Calculated properties

Crystal & System & Method & Remark & Isotropic ¹¹B hyperfine coupling a [MHz] & Axial ¹¹B hyperfine coupling b (A∥ = a + 2b) [MHz] \\
\hline
c-boron nitride & missing B atom paired with C on the N site, charge 0, spin 1, about C3v symmetry, nucleus: B with 4 N at 1.53 to 1.58 Å, 1.53 Å from the atom with the most spin, mean of 3 alike & r²SCAN on HSE06 geometries & in a test radical the isotropic part was over 25% off the all-electron value & -9.50 & 1.11 \\